r²SCAN run on Ca4GeP4 (P42/nmc, No. 137), at a temperature of 300 K finished: cubic anharmonic force as a percentage of the harmonic force at classical thermal displacements = 19, four-phonon percentage of the total scattering rate of heat-carrying phonons = 5, 100 × κ_C/(κ_P + κ_C) = 7
r²SCAN run on La3O3S (R-3, No. 148) finished: directionally averaged high-frequency permittivity = 7.59
r²SCAN run on Ba2Cu2P2Te2O13 (C2/c, No. 15), at a temperature of 300 K finished: 50% thermal conductivity accumulation frequency at 100 nm grain size = 44 1/cm, 90% thermal conductivity accumulation frequency at 100 nm grain size = 201 1/cm
r²SCAN and r²SCAN+rVV10 run on ZnInAlTeSe3 (P1) (remark: signs depend on the cell's orientation) finished: ionic part of the EO coefficient r63 = -1.12 pm/V, ionic part of the EO coefficient r41 = -0.16 pm/V, ionic part of the EO coefficient r52 = -0.21 pm/V, ionic part of the EO coefficient r23 = -0.46 pm/V, ionic part of the EO coefficient r11 = -0.40 pm/V, ionic part of the EO coefficient r53 = -0.23 pm/V